Computed values

compound & symmetry & case & functional & remark & E_vac − EF [eV] \\
\hline
La3Pd3Ge & - & thin (010)-oriented layer, about 9 Å thick (on the ordered crystal's own axes), with Y for the outermost La & HSE06 & - & 3.41 \\
hexagonal Zr2VFe3 & #194 & (10-10) surface, 4.3 Å film & r2SCAN & doubtful & 3.45 \\
tetragonal MgIn4Ga4 & #139 & (001) surface, 9.4 Å film & PBEsol & - & 3.99 \\
tetragonal AgAl8 & #139 & (001) surface, 8.0 Å film & TM & - & 4.44 \\
Pd5Sn & C2/m & (110) surface, 10.8 Å film & rev-vdW-DF2 & - & 4.91 \\
tetragonal Pt5Al & #123 & (110) surface, 9.8 Å film & r2SCAN+SOC & - & 5.33 \\
Hf8Sn & I4/mmm & (100) surface, 14.2 Å film & r2SCAN & - & 3.52 \\
HfMo2Ga2 & - & thin (100)-oriented layer, about 10 Å thick (on the ordered crystal's own axes), with In for the outermost Ga & r2SCAN & - & 4.38 \\
tetragonal La3ZnIn2 & #123 & (110) surface, 8.0 Å film & BLYP & - & 2.16 \\
Ti3Co2Cu & - & thin (110)-oriented layer, about 8 Å thick, with Ir for the outermost Co & r2SCAN & doubtful & 4.23 \\
tetragonal Mo8Ru & #139 & (110) surface, 19.8 Å film & PBEsol & - & 4.86 \\
orthorhombic SrZn3 & #59 & (100) surface, 6.4 Å film & HISS & - & 2.06 \\
orthorhombic Pt2Cu & #63 & (001) surface, 3.9 Å film & r2SCAN+SOC & - & 5.42 \\
cubic RuRhAl2 & #225 & (110) surface, 10.5 Å film & r2SCAN & - & 4.75 \\
monoclinic V5Pd & #12 & (110) surface, 11.4 Å film & MS-PBEl & - & 3.56 \\
tetragonal Ca2MgCu4 & #140 & (101) surface, 15.0 Å film & HSE06 & - & 3.31 \\